First-principles data

1. WTiCN [P-3m1]: GGA-PBE N(EF) 0.709 states/eV per atom
2. orthorhombic Bi₂O₆ScTi [Amm2, no. 38]: AM05 V/N 13.4 Å^3/atom
3. NbWO5 [I4mm]: GGA-PBEsol E_f -2.28 eV/atom
4. hexagonal CoSe [P6₃/mmc, no. 194]: PW91 D(E) averaged from about 0.2 eV below to about 0.2 eV above EF 0.908 states/eV per atom, Fermi-surface average of vF 3.224 10⁵ m/s
5. orthorhombic Al₂As₃Ga [Imm2, no. 44], +2% biaxial strain in the (001) plane: GGA-PBEsol unit-cell parameter a 4.104 Å, b-axis lattice constant 12.31 Å, unit-cell parameter c 5.568 Å, density 4.115 g/cm^3, average nearest-neighbour interatomic distance 2.477 Å, minimum distance from As to its nearest neighbors 2.476 Å
6. cubic AuHgPd₂ [Fm3̄m, no. 225]: SevenNet-l3i5 (machine-learned potential) E_f -0.15 eV/atom
7. ScTeCl, sheet: r2SCAN+rVV10 conduction band minimum below the vacuum level 4.93 eV
8. orthorhombic SV [Cmcm, no. 63], on the lattice of VSe: GGA-PBE maximum site-projected spin moment 2.230 Bohr magnetons
9. cubic BiNa₃Se₃ [P2₁3, no. 198]: GGA-PBE electron band mass 0.91 mₑ
10. Na2Hg [I4/mcm]: revPBE (remark: doubtful) D(E) averaged from about 0.2 eV below to about 0.2 eV above EF 0.391 states/eV per atom
11. monoclinic Ag₂AlCu [Cm, no. 8], Cm order with 50% unlike pairs: DFT-LDA D(E) averaged from about 0.4 eV below to about 0.4 eV above EF 0.263 states/eV per atom
12. monoclinic CdMg₂O₄Zn [C2/m, no. 12], +2% biaxial strain in the (100) plane: CHGNet 0.3.0 (machine-learned potential) V/N 11.2 Å^3/atom